Q: What does DFT (PBEsol) give for the CrIr3(0001) surface (No. 194) (d_slab = 6.4 Å)?
A: The density of states within about 0.2 eV of the Fermi energy is 0.890 states/eV per atom, the spin polarization P close to the Fermi level is 12.83 % and the maximum site-projected spin moment is 0.439 μB.

Q: What does rev-vdW-DF2 give for SrAg2Al2 (No. 139)?
A: The density of states within about 0.2 eV of the Fermi energy is 0.490 states/eV per atom.